Computed values

Task: estimate the MACE-MPA-0 (machine-learned potential) result for monoclinic PtNiZn₃ (C2/c, monoclinic).
Answer: formation energy -0.35 eV per atom

Task: estimate the MS0 result for orthorhombic In₂CrTeO₈ (Cmmm, orthorhombic) (remark: doubtful: it includes the strain energy of another functional's geometry).
Answer: formation energy -1.62 eV per atom

Task: estimate the HSE result for trigonal Ba₆As₄BiSb (P31m, trigonal).
Answer: formation energy -1.18 eV per atom

Q: What does PET-MAD-S 1.6 (machine-learned potential) give for BaCa3Pd (P63/mmc)?
A: The formation energy is -0.29 eV per atom.

Q: What does GGA-PBEsol give for monoclinic InGa₄BP₆ (Cm, monoclinic)?
A: The formation energy is -0.22 eV per atom.

Q: What does SCAN+rVV10 give for tetragonal LaRu₂Si₂N (I4/mmm, tetragonal)?
A: The formation energy is -1.07 eV per atom.

Q: What does vdW-DF give for hexagonal Sc₃Au₂CuZn₃ (P6̄2m, hexagonal) (remark: doubtful: it includes the strain energy of another functional's geometry)?
A: The formation energy is -0.55 eV per atom.

Q: What does GGA-PBEsol give for cubic MgLaCuZn (F4̄3m, cubic)?
A: The formation energy is -0.21 eV per atom.

Q: What does LDA give for orthorhombic Mo₃Ga₄ (Immm, orthorhombic) (remark: doubtful: it includes the strain energy of another functional's geometry)?
A: The formation energy is 0.02 eV per atom.

Task: estimate the MACE-MPA-0 (machine-learned potential) result for orthorhombic ScIn₃Bi₂O₄ (Amm2, orthorhombic).
Answer: formation energy -1.32 eV per atom

Task: estimate the HSE06+D3(BJ) result for orthorhombic HgS (Pnma, orthorhombic) (remark: doubtful: it includes the strain energy of another functional's geometry).
Answer: formation energy -0.27 eV per atom
In experiments on HgS (P3121), the formation enthalpy is -58.2 kJ/mol, or -0.302 eV/atom (298 K, red form).

Task: estimate the mBEEF result for orthorhombic BeCd₄Te₅ (Imm2, orthorhombic) (remark: doubtful: it includes the strain energy of another functional's geometry).
Answer: formation energy -0.51 eV per atom

Task: estimate the r²SCAN result for BaBe2ZnB2O6F2 (P-3).
Answer: formation energy -2.95 eV per atom

Q: What does GGA-PBEsol give for tetragonal TaW₄Mo₅ (P4/mmm, tetragonal)?
A: The formation energy is -0.06 eV per atom.

Q: What does r²SCAN give for hexagonal KInO₂ (P6₃/mmc, hexagonal)?
A: The formation energy is -1.81 eV per atom.

Q: What does SCAN give for orthorhombic Sr₂HgAsSb (Cmc2₁, orthorhombic) (remark: doubtful: it includes the strain energy of another functional's geometry)?
A: The formation energy is -0.98 eV per atom.

Task: estimate the GGA-PBEsol result for rhombohedral Ti₂MnCo₆As₆ (R3̄, rhombohedral).
Answer: formation energy -0.36 eV per atom

Task: estimate the vdW-DF-cx result for orthorhombic LiAgCuTaTe₄ (P222, orthorhombic).
Answer: formation energy -0.21 eV per atom

Task: estimate the MACE-MPA-0 (machine-learned potential) result for monoclinic Co₅Ni₄Cu₃ (Cm, monoclinic).
Answer: formation energy 0.06 eV per atom

Q: What does r²SCAN give for ScRuSi (P-62m)?
A: The formation energy is -0.97 eV per atom.

Q: What does r²SCAN give for triclinic ordered Zn₀.₅Hg₀.₅Se₀.₂₅Te₀.₅S₀.₂₅ (P1, triclinic) (remark: doubtful: it includes the strain energy of another functional's geometry)?
A: The formation energy is -0.42 eV per atom.

Task: estimate the MACE-MPA-0 (machine-learned potential) result for triclinic ordered Ta₀.₂₅Nb₀.₇₅P₂ (P1, triclinic).
Answer: formation energy -0.69 eV per atom

Q: What does MS-PBEl give for SrMgZn2Si2 (P-3m1) (remark: doubtful: it includes the strain energy of another functional's geometry)?
A: The formation energy is -0.19 eV per atom.

Q: What does GGA-PBEsol give for hexagonal ScGe₃ (P6₃/mmc, hexagonal)?
A: The formation energy is -0.34 eV per atom.